With r2SCAN+rVV10 with HSE06 band edges, we obtain for a SnSe(010) [Cmcm]/tetragonal SnO₂(100) junction, lattice match 2 a barrier height for holes going from SnSe to SnO₂ of 3.50 eV and a barrier height for electrons going from SnO₂ to SnSe of 1.14 eV.
Calculations on the PtTeSe/WTeSe vdW heterojunction with HSE06 with r2SCAN's spin-orbit shift yield a calculated energy gap of WTeSe of 1.49 eV and a calculated energy gap of PtTeSe of 1.13 eV.
With r2SCAN+rVV10, we obtain for P-6m2 LiPd(10-11) on I41/amd Sn(110) a work of separation of 1.86 J m⁻², a shortest interatomic distance across the interface of 2.58 Å and a contact potential difference V_CPD of -0.856 eV.
Calculations on a TaN(101̄0) [P6̄m2]/monoclinic Y₂SiO₅(101̄) junction with r2SCAN+rVV10 yield a shortest interatomic distance across the interface of 2.14 Å and an interfacial dipole of 0.482 eV.
With r2SCAN+rVV10, we obtain for P2/c YTaO4(11-1) on I4/mcm SrS2(100) a work of separation of 1.23 J m⁻², a shortest interatomic distance across the interface of 2.42 Å and an interfacial dipole of -0.0598 eV.
Calculations on an Y₃Hf/a-ZrO₂ gate stack with r2SCAN (remark: a learned potential made the glass; this method failed a lab check: effective work function on HfO₂) yield a Φm,eff of 3.58 eV.
Calculations on a tetragonal TiAl(101)/trigonal SrMg₂Sb₂(0001) junction, lattice match 2 with r2SCAN+rVV10 yield a shortest interatomic distance across the interface of 2.74 Å and an interfacial dipole of 1.26 eV.
Calculations on a cubic LaN(100)/orthorhombic MoO₃(100) junction with r2SCAN+rVV10 with HSE06 band edges yield a barrier height for holes going from LaN to MoO₃ of 2.48 eV and a barrier height for electrons going from MoO₃ to LaN of -0.0819 eV.